Computed values

Within PBEsol, Cs₂GeCl₃I₃ [#160] (-0.75% strain applied along the [0001] axis) is found to have a strain-induced change in total energy of 0.236 meV/atom and a uniaxial stress σ (positive in tension) of -0.129 GPa.
A sheet of ordered W₀.₅Mo₀.₅S₂ (strained +1.5% along both in-plane axes) was studied in CHGNet 0.3.0+D3(BJ) (machine-learned potential), where its strain-induced change in total energy equals 5.961 meV/atom and its mean in-plane stress (σxx + σyy)/2 (negative in compression) equals 2.086 N/m.
Within PET-OMat-S (machine-learned potential), Co3Mn2S2 [R-3m] (-4.5% biaxial strain in the (0001) plane) is found to have a strain-induced change in total energy of 32.77 meV/atom and a mean in-plane normal stress in the tension-positive convention of -9.289 GPa.
Within SevenNet-l3i5 (machine-learned potential), CaCoO₂ [#123] (+0.8% strain applied along the [100] axis) is found to have a strain-induced change in total energy of 0.137 meV/atom and a uniaxial stress σ (positive in tension) of 0.466 GPa.